DFT results

cristobalite-like GeSe2 (I-42d), gap: HSE06, wavelength: 589, thickness: 500 | r2SCAN+rVV10 with independent particles and HSE06's gap, where absorption reaches 1 per μm (remark: by direct transitions alone, 0.47 eV above the indirect gap) | photon energy at which absorption reaches 1 per μm: 2.84 eV
PdGeTe (P213) | r2SCAN+rVV10 | volume: 20.8 Å³/atom
Mg3Rh3In (R-3m) | r2SCAN, from the Fermi surface | mean plasma frequency: 4.18 eV
PaB12 (P63/mmc), (10-10) facet | r2SCAN meta-GGA | surface energy: 2.39 J/m2
Li2Ir (P6/mmm) | r2SCAN+rVV10 (remark: with spin-orbit coupling) | energy above competing phases: 64 meV/atom
ordered Ge0.5Si0.5O2 (I-4), temperature: 300 | r2SCAN meta-GGA | lattice thermal conductivity along c at 300 K by the Boltzmann equation in r2SCAN: 8.95 W/(m K)
K3NbO4 (P-1) | r2SCAN+rVV10 | formation energy: -2.37 eV/atom
CuNb3O8 (P-1) | r2SCAN meta-GGA | computed band gap: 1.03 eV [measured: CuNb3O8 (P21/c): band gap = 1.3 eV (300 K)]
TlLaTeSe (F-43m), (211) facet | r2SCAN+rVV10 | surface energy: 0.56 J/m2
MgIn2SiP4 (I-42m) | r2SCAN meta-GGA | shear modulus: 36 GPa | Young's modulus: 94 GPa
ordered Cs0.5K0.5I (Fd-3m) | r2SCAN+rVV10 | largest acousto-optic figure of merit for longitudinal sound: 34.41 10⁻¹⁵ s³/kg | largest Brillouin figure n⁷p²/ρv: 274.9 10⁻⁹ m² s/kg | change of the mean refractive index with pressure: 38.64 10⁻³ per GPa
Sn4GePI (Fdd2), (010) facet | r2SCAN meta-GGA | surface energy: 0.37 J/m2
Ge5Te6 (R-3m) | r2SCAN+rVV10 | magnetic moment: 0.00 μB/atom
Sr4BeSi3B2O14 (P-421m), without spin polarization | r2SCAN meta-GGA | density: 4.05 g/cm³ | cohesive energy: 6.32 eV/atom
ZnSnO2 (Pbca) | r2SCAN with independent particles and HSE06's gap | Abbe number: 11.0 | spread of the onset of absorption between polarisations: 0.61 eV | electronic permittivity by independent particles: 4.56 | limiting solar efficiency of a film 500 nm thick: 2.8 % | absorption coefficient at 589 nm: 0.00 per μm
Ti2Co2SnTe (P-4m2), (100) facet, without spin polarization | r2SCAN+rVV10 (remark: may be polar) | surface energy: 2.13 J/m2
NaBaBr3 (Cmcm) | Boltzmann equation in r2SCAN | share of the lattice thermal conductivity that is tunnelling between modes at 300 K by the Boltzmann equation in r2SCAN: 22.00 % | ratio of the best direction's lattice thermal conductivity to the worst's at 300 K by the Boltzmann equation in r2SCAN: 1.71 | lattice thermal conductivity in its worst direction at 300 K by the Boltzmann equation in r2SCAN: 0.45 W/(m K) | mean width of the phonons, as a share of their frequency, at 300 K by the Boltzmann equation in r2SCAN: 7.00 % | mean lattice thermal conductivity in r2SCAN at 300 K: 0.66 W/(m K)
TiW2 (I4/mmm) | r2SCAN meta-GGA | bulk modulus: 224 GPa
ZnAl2SiN4 (P21) | r2SCAN meta-GGA | shear modulus: 128 GPa | Young's modulus: 321 GPa
NaHg2GaPo4 (I-42m) | r2SCAN+rVV10 | computed band gap: 0.00 eV
V3O3Cl2F (I4/m) | r2SCAN+U (remark: the magnetic order is undecided) | magnetic moment: 0.22 μB/atom
Li3Y13O10N6 (R3m) | r2SCAN meta-GGA | width of the clear window above the lowest plasmon: 1.51 eV | width of the hyperbolic range of photon energy: 0.68 eV | chroma C*: 52 | lightness L*: 43 | redness a*: 48 | yellowness b*: 21
NaRhPdSb (P4/nmm), (112) facet | GGA-PBEsol | work function: 3.30 eV
Sn3TeSe2 (P21/c) | HSE06 hybrid DFT | computed least direct gap: 0.94 eV
LiAlP2S6 (R3) | HSE06+D3 | magnetic moment: 0.00 μB/atom
Sr2Pb (Cmce) | r2SCAN meta-GGA | formation energy: -0.69 eV/atom
NaCl-type SnS | r2SCAN meta-GGA | density: 5.10 g/cm³ | energy above competing phases: 96 meV/atom | cohesive energy: 3.50 eV/atom | states at Fermi level: 0.01 per eV per atom [measured: SnS (Pnma): cohesive energy = 682 kJ/mol (heats of formation); SnS (herzenbergite, Pnma): density = 5.22 g/cm³]
Ba12Hf6Zr5TiO36 (P-3m1) | HSE06 hybrid DFT | computed least direct gap: 4.21 eV | computed band gap with spin-orbit coupling: 4.21 eV
BSeCl (P63mc) | r2SCAN+rVV10 | formation energy: -0.62 eV/atom
InGaTe3Se2 (Cm), temperature: 300, bands: hse06, carriers: electrons, doping: 19 | strained cells' stresses (r2SCAN) | longitudinal modulus, as AMSET was given it: 27 GPa
V2Be5B4 (Fmmm) | GGA-PBEsol | bulk modulus: 177 GPa
TaRuSi (Pnma) | optB86b-vdW | volume: 14.7 Å³/atom